{"compound": "α-cristobalite SiO₂ (101) with silanol number α_OH = 4.9 nm⁻² (single silanols)", "system": "C atom (in C8H21HfO4; bonded to 3 H and C; C-C 1.51 Å; one of 2 alike) of reacted Hf(OEt)4 (turned into C8H21HfO4 (with H from the slab, on O)), adsorbate coverage of 0.61 per nm²", "method": "PBEsol ΔSCF on r2SCAN+rVV10 geometries", "remark": "not checked against measurements; other products may be lower", "core-level C 1s binding-energy shift (relative to C bonded to 3 H and C in gaseous Hf(OEt)4) [eV]": -0.02}